Calculated properties

LAK predicts that N on O's site in a stack of amorphous Al2O3 between W(110) electrodes with 6.2 more O per nm² (in the a-Al2O3 dielectric, 8.8 Å from the terminating plane of the electrode at interface 1, first shell of 3 Al, density per area 8.8×10¹³ cm⁻²) (remark: one site in one model; includes another atom's leaving its site; unstable Bader basins) has a number of Bader electrons that the electrode gains from the defect of -0.50 and a Bader charge of the N atom of -2.48 e.